- α-Al2O3 [R-3c], C on Al's site next to Mg on Al's site, charge +3, C1 symmetry: r²SCAN (remark: the ground state's spin is unsure) interatomic distance d_C–O from the defect C, averaged over 3 adjacent O atoms 1.295 angstrom, total spin magnetic moment 3 μ_B